Calculated properties

We ran HSE06 on ordered In0.5Al0.25Ga0.25P0.75As0.25 [Cm, #8] (+1% biaxial strain parallel to (010)) and found that its calculated direct band gap is 1.613 eV. We ran HSE06 on LaSb2O4I [P4/mmm, #123] and found that its calculated direct band gap is 1.841 eV. We ran MN12-SX on BaPbF6 (barium hexafluoroplumbate) [R-3, #148] and found that its calculated direct band gap is 5.800 eV. When Sc2Si2Se7 [C2/m, #12] is calculated with SCAN+rVV10, the calculated direct band gap is 1.369 eV. When Mg2Al2S2Se3 [P-3m1, #164] (ε_[1-100] = -3%, uniaxial) is calculated with rVV10, the calculated direct band gap is 1.066 eV. We ran GLLB-SC on Sr3S2Se [P-3m1] (on the lattice of Ba3S2Se) and found that its calculated direct band gap is 5.058 eV. We ran HSE06 on ordered WSe0.5STe0.5 [Cm, #8] (ε_[001] = -0.5%, uniaxial) and found that its calculated direct band gap is 1.065 eV. When ordered Ge0.6Si0.4 [R-3m, #166] (+1.5% biaxial strain parallel to (0001)) is calculated with CAM-B3LYP, the calculated direct band gap is 3.499 eV, the elastic strain energy is 6.437 meV/atom and the direction-averaged in-plane stress σip (positive for tension) is 3.097 GPa.